Calculated properties

crystal  symmetry  method  enthalpy of formation [eV per atom]
trigonal Bi1 Sn4 Te7  P-3m1  r²SCAN+rVV10  -0.24
triclinic Sc2 Te3  P-1  r²SCAN+rVV10  -1.44
tetragonal Bi1 Ca1 Ga2  P4/mmm  r2SCAN  -0.32
tetragonal Hf5 Pd1 Rh4  P4/mmm  r2SCAN  -0.82